At the r²SCAN+rVV10 level, MgSeS (space group Pmn2_1) shows a net magnetic moment of 0.00 μB/atom.

According to r²SCAN+rVV10, antimony chloride oxide (space group P2_1/c) has a net magnetic moment of 0.00 μB/atom.

At the HSE06 level, NaTaB2O6 (space group Cm) shows a theoretical band gap of 5.56 eV.

At the r2SCAN level, RbK2Au3P2 (space group R-3m) shows a theoretical band gap of 1.44 eV.

According to HSE06, MgMnI5 (space group Cm) has a theoretical band gap of 0.00 eV.

At the r²SCAN+rVV10 level, MgAl3Te4I (space group R3m) shows a volume of 31.7 Å³/atom.

At the HSE06 level, CaCuInP2 (space group P3m1) shows a formation energy of -0.66 eV/atom.

At the HSE06, of the electrons alone, at long wavelengths level, La(HF2)3 (space group Pm-3) shows a birefringence of 0.000 and a refractive index of 1.510.

According to r²SCAN+rVV10, KCaSb (space group P4/nmm) has a formation energy of -0.97 eV/atom.

According to r2SCAN, Ge3TeS2 (space group Pnma) has a density of 4.49 g/cm³, an energy above competing phases of 69 meV/atom and a cohesive energy of 3.46 eV/atom.

According to r²SCAN+rVV10, BaRh2Sb2 (space group I4/mmm) has a formation energy of -0.77 eV/atom.

At the r2SCAN level, BaPbTi2O6 (space group R3m) shows a theoretical band gap of 2.83 eV.

At the r²SCAN, of the electrons alone, at long wavelengths level, sodium tetrafluoroaurate(III) (space group I4/mcm) shows a refractive index of 1.575 and a birefringence of 0.046.

According to r2SCAN, Sc5Rh4Cd7 (space group P4/mmm) has a density of 7.70 g/cm³, an energy above competing phases of 35 meV/atom, a cohesive energy of 3.65 eV/atom and a states at Fermi level of 0.39 per eV per atom.

According to r²SCAN+rVV10, demicheleite-(Br) (bismuth thiobromide) has a mean electron effective mass of 0.50 m_e.

At the rev-vdW-DF2 level, La2TeI2 (space group R-3m) shows a volume of 38.2 Å³/atom.